Compound	Symmetry	Method	Remark	Enthalpy of mixing ΔH_mix from the P4/nmm end members SnO and GeO [meV per atom]
SnGeO2	P4mm	LDA	doubtful: it includes the strain energy of another functional's geometry	13.45